formula & symmetry & system & method & Y off-site displacement, q = +1 [Å] \\
\hline
HfZrO4 & Cmmm & Y on Zr's site & DD-RSH-CAM & 0.10 \\